Computed values

* CaIn2Ir4Ge4, (001) film, about 13 Å thick (on the ordered crystal's own axes): HSE density of states within about 0.2 eV of the Fermi level 0.343 states/eV per atom
* tetragonal Ni2Mn3 [P4/mmm], (101) facet, 10.8 Å slab: r²SCAN density of states within about 0.2 eV of the Fermi level 0.472 states/eV per atom, spin polarisation near the Fermi level -31.56 %, largest spin moment on one atom 4.235 μB
* orthorhombic Sn4Co [Ccce], (010) facet, 11.5 Å slab: r²SCAN (remark: doubtful: this method may have relaxed the cell to another structure than the given one) density of states within about 0.2 eV of the Fermi level 0.559 states/eV per atom
* Rh2Cr2C, (10-11) thin film, ~9 Å thick, indexed on the ordered crystal's axes, outermost Cr replaced by Mo: HSE density of states within about 0.2 eV of the Fermi level 0.674 states/eV per atom
* tetragonal AlMg2Ca3 [P4/mmm], (110) facet, 10.8 Å slab: LDA density of states within about 0.2 eV of the Fermi level 0.861 states/eV per atom
* tetragonal SnLaMg [P4/nmm], (100) facet, 9.2 Å slab: optB88-vdW density of states within about 0.2 eV of the Fermi level 0.977 states/eV per atom
* MgZrPdZn [F-43m], (110) surface, 13.7 Å film: r²SCAN density of states within about 0.2 eV of the Fermi level 0.553 states/eV per atom
* Mg2Sc2Ir4B [I4/mmm], (101) surface, 9.4 Å film: GAM density of states within about 0.2 eV of the Fermi level 0.382 states/eV per atom